Computed values

[DFT-HSE06] LaScNi2Ga2 in P-3m1, (10-10) surface, 14.7 Å film: calculated band gap Eg = 0.00 eV
[DFT-PBEsol] monoclinic Y2Cu2Ga in C2/m, monoclinic (remark: doubtful: the average over energy may be far from the value at the Fermi level itself, and can even change the other way): density of states within about 0.4 eV of the Fermi energy = 0.762 states/eV per atom